- thiophene adsorbed on Si(100)-(2×1), with one H on each dimer atom, coverage 0.85 per nm², intact: ωB97M-V//r2SCAN+rVV10 (remark: not checked against measurements) adsorbate binding energy E_b (more negative = stronger binding) -0.38 eV
- orthorhombic Si1 Ti1 [Pnma, #62], Si_{Ti}: PBEsol + dilute-defect thermodynamics (remark: not checked against measurements) apparent defect formation energy at 300 °C, stoichiometric composition 3.36 eV, apparent activation energy of defect formation at 300 °C for a 0.2 at.% Si excess 0.00 eV, apparent activation energy of defect formation at 300 °C for a 0.2 at.% Ti excess 6.70 eV
- Nb/N co-doped o-HfO2 (nonpolar Pbcn, Nb on 3.12% of cation sites, N on 1.56% of anion sites), stress-free, one quasi-random Hf31NbO63N cell: DFT (r2SCAN) (remark: not checked against measurements) energy relative to the polar o-phase (Pca2_1) 14.7 meV per formula unit
- atomic F adsorbed on Al-terminated RuAl(100): rev-vdW-DF2 adsorption-induced change in zero-point energy 0.05 eV, adsorbate net charge from Bader charge analysis -0.92 e, adsorbate-induced work function change, one adsorbate per 1.07 nm² 0.58 eV, ω_max of the adsorbate (harmonic) 540 1/cm
- Y-doped wurtzite AlN with Y on 8.33% of cation sites, stress-free, one quasi-random Al44Y4N48 cell: DFT (r2SCAN) (remark: the same calculation in r2SCAN+rVV10 missed its lab check) optical dielectric constant normal to the c-axis 4.44, high-frequency dielectric constant parallel to the c axis 4.61
- amorphous ternary oxide containing indium and gallium in a mole ratio of 1 to 1, O atom (bonded to 1 In and 2 Ga; 3.40 Å from the defect) at an O vacancy (charge +2; the missing O was bonded to 2 In and 1 Ga; nearest metals In at 2.2 Å, In at 2.4 Å, Ga at 2.8 Å, Ga at 3.1 Å and Ga at 3.4 Å): HSE06 on r2SCAN geometries (remark: such values missed their lab check; a learned potential made the glass; includes a lasting rearrangement of the glass) C_Q(¹⁷O) 4.05 MHz
- beta-Si3N4 [P63/m, #176], O_{i}–O_{i}, charge 0, C1 symmetry, local vibrational mode: the 2nd highest of 2 found about its light atoms, in a phonon gap: DFT (r2SCAN) (remark: further local modes may be missing; may lie within the host's longitudinal optical band) mode kinetic energy fraction on the defect N 0.32, kinetic energy distribution (KED) fraction for one silicon atom 1.58 Å from the defect's oxygen 0.22, normalised kinetic energy distribution (KED) weight in the mode for a neighbouring N atom 1.24 Å away from the defect's N 0.21, vibration angle of the defect's N atom with respect to the c-axis 76 degrees
- (Sc, H) co-doped rutile TiO2 (2 Ti-site Sc and 2 interstitial H in 8 f.u.), lowest arrangement found, stress-free, space group P1, the ideal rutile cell's axes a ≤ b, single domain at 0 K and fixed strain: r2SCAN+rVV10 with PBEsol's Born charges and ε∞ (remark: this method missed its lab check; undoped rutile TiO2 comes out much too soft) lowest principal static k-value 38.2, second-largest eigenvalue of the total (electronic + ionic) dielectric tensor 40.2, static dielectric constant ε_s (largest principal component) 47.5
- (2×2)-O_hcp/Ru(0001) at θ_O = 0.25, surface O atom (bonded to 3 Ru, and to Hf of the adsorbate; 0.2 Å above the adsorbate-free surface's top heavy atom) beside intact adsorbed HfCl4, coverage 0.99 per nm²: RPBE ΔSCF on r2SCAN+rVV10 geometries (remark: its lab check passed, but had no case like this) O 1s core-level binding energy relative to E_F (calibrated against one experimental peak) 530.82 eV
- gas-phase reaction vtms → SiH(CH3)3 + C2H2, vtms: vinyltrimethylsilane, SiC5H12: rev-vdW-DF2//PBE0-D3(BJ) (remark: the same calculation in ωB97M-V missed its lab check on main-group barriers) activation enthalpy at 298 K (one step) 340.8 kJ/mol
- wurtzite AlN [P63mc], O on N's site next to interstitial H, charge +1, spin 1/2, about Cs symmetry, nucleus: Al with 3 N at 1.87 to 1.89 Å, 1 H at 1.96 Å and 1 O at 1.98 Å, 1.96 Å from the atom with the most spin, mean of 2 alike: PBEsol on HSE06 geometries (remark: this charge is never the stable one; the isotropic part lacks core polarization) ²⁷Al isotropic hyperfine coupling constant -13.1 MHz, ²⁷Al anisotropic hyperfine constant b (A∥ = a + 2b) 2.18 MHz
- amorphous InGaZnO4, Zn atom (bonded to 4 O at 1.92 to 2.12 Å), defect-free, quenched sample 5: DFT (r2SCAN) (remark: such values missed their lab check; a learned potential made the glass) C_Q(⁶⁷Zn) 22.3 MHz, quadrupole asymmetry parameter η 0.62
- bare W(110) against amorphous Si3N4 having 4.3 NH2 and 4.3 NH sites per nm², initial uptake of Mo(CO)6 after the inhibitor butyltrihydroxysilane (100 Pa; a layer with a one-molecule gap in each cell wherever it stays), precursor at 10 Pa: transition-state theory on optB88-vdW//r2SCAN+rVV10 (no better than guessing on published processes) (remark: r2SCAN+rVV10 missed its lab check on sticking probabilities; first steps on ideal surfaces, not a film's selectivity; one patch of a glass that a learned potential made; the limits are for a further step that takes 1 s or no time; the slab has a lower form; this approach missed its lab check on selectivity; uptake on Si3N4 may be too high; uptake on W(110) is rough) lower bound on the orders of magnitude by which uptake is faster on W(110) than on Si3N4 at 150 °C -22.6, lower bound on the orders of magnitude by which uptake is faster on W(110) than on Si3N4 at 250 °C -18.6, lower bound on the orders of magnitude by which uptake is faster on W(110) than on Si3N4 at 350 °C -15.9, upper limit of log10(R_W(110)/R_Si3N4) for uptake at 150 °C -20.0, upper limit of log10(R_W(110)/R_Si3N4) for uptake at 250 °C -16.5, upper limit of log10(R_W(110)/R_Si3N4) for uptake at 350 °C -14.1
- GaN in the flat-layer P6_3/mmc-type hexagonal structure (planarity imposed), 41.7% of cation sites occupied by Sc, clamped to the wurtzite phase's (0001) plane at -3% biaxial strain, one quasi-random Ga28Sc20N48 cell: HSE06 on r2SCAN+rVV10 geometries (remark: not checked against measurements) ΔE_v (E_v minus that of the wurtzite film, anion-referenced) 0.63 eV, CBM relative to the wurtzite film's CBM (anion-aligned) 0.00 eV
- Mo(110), with half a layer of O in threefold hollows (2×1), surface O atom (bonded to 3 Mo, and to Zr of the adsorbate; 0.1 Å above the adsorbate-free surface's top heavy atom; one of 2 alike) beside intact adsorbed Zr(NMe2)4, coverage 0.89 per nm²: RPBE ΔSCF on r2SCAN+rVV10 geometries (remark: its lab check passed, but had no case like this; partly dissociated, with a bond stretched by over 18%) O 1s core-level binding energy relative to E_F (calibrated against one experimental peak) 530.71 eV
- amorphous SiO2 film surface with an areal OH density of 4.1/nm², reaction O-H* + HfCp(OMe)3 → O-Hf(C5H5)(OMe)2* + MeOH (HfCp(OMe)3 = (cyclopentadienyl)trimethoxohafnium) at a full inhibitor layer of (dimethylamino)trimethylsilane (bound by SiMe3(NMe2) + H* → SiC3H9* + C2H7N; 2.8 per nm²), 1.45 nm² cell, gas at 10 Pa: transition-state theory on rev-vdW-DF2//r2SCAN+rVV10 (remark: not checked against measurements; one patch of a glass that a learned potential made; the slab has a lower form; with estimated vibrations) log10 of the net rate per site in s⁻¹ at 150 °C, ignoring competing reactions -18.2, log10 of the net rate per site in s⁻¹ at 250 °C, ignoring competing reactions -16.1, log10 of the net rate per site in s⁻¹ at 350 °C, ignoring competing reactions -14.7